tetragonal In₄Pd₂Rh (space group #139), neutral vacant Rh site (Va(Rh)), 28-atom supercell, elemental reference states | vdW-DF3-opt2 (remark: doubtful: it includes the strain energy of another functional's geometry) | energy of formation: 0.74 eV
rhombohedral Mo₅WN₆ (space group #155), neutral vacant W site (Va(W)), 48-atom supercell, elemental reference states | hybrid DFT (HSE06) (remark: doubtful: it includes the strain energy of another functional's geometry) | energy of formation: -1.69 eV
triclinic Ga₆NP₃As₂ (space group #1), neutral antisite N on the P sublattice (N(P)) (site 2 of 3), 24-atom supercell, elemental reference states | WC (remark: doubtful: it includes the strain energy of another functional's geometry) | energy of formation: 1.27 eV
triclinic In₆Zr₅Mg (space group #2), neutral In interstitial (Inᵢ), 24-atom supercell, elemental reference states | SCAN+rVV10 (remark: doubtful: it includes the strain energy of another functional's geometry) | energy of formation: 1.80 eV
TaW5Mo2 (space group Pbam), neutral W vacancy (site 3 of 3), 32-atom cell, from the pure elements | r2SCAN+SOC (remark: doubtful: it includes the strain energy of another functional's geometry) | energy of formation: 3.87 eV
CsPbBiCl6 (space group P312), neutral Cs interstitial, 27-atom cell, from the pure elements | DFT (r2SCAN) | energy of formation: -0.97 eV
orthorhombic Zr₆HfSc (space group #38), neutral Sc interstitial (Scᵢ), 32-atom supercell, elemental reference states | DFT (PBEsol) | energy of formation: 2.82 eV
tetragonal Zn₄Ag (space group #139), neutral vacant Zn site (Va(Zn)) (next to 12 Zn), supercell of 25 atoms, under silver-rich conditions | SOGGA (remark: doubtful: it includes the strain energy of another functional's geometry) | energy of formation: 0.65 eV